{"compound": "elementary step cyclo[C(C)CHCHCHCH]* → cyclo[C(C)CCHCHCH]* + H* on the Ru(0001) surface", "method": "optB88-vdW//rev-vdW-DF2", "remark": "not checked against measurements", "ΔE_r (each adsorbed species calculated separately) [eV]": 0.33}
{"compound": "reaction Mo((CH3)3CN)2(N(CH3)2)2* + O* → Mo(CH3C(CH2)(CH3)N)((CH3)3CN)(N(CH3)2)2* + OH* on Mo(110)", "method": "r2SCAN+rVV10//rev-vdW-DF2", "remark": "this method puts whole depositions too far uphill", "ΔE_r (each adsorbed species calculated separately) [eV]": 0.67}